Crystal; Symmetry; Functional; Result
Ni6RuPt5; Immm; r2SCAN; Ru magnetic moment 1.61 μ_B
CaCo4Sb12; Im-3; r2SCAN; "Ca magnetic moment 0.06 μ_B; Co magnetic moment 0.49 μ_B"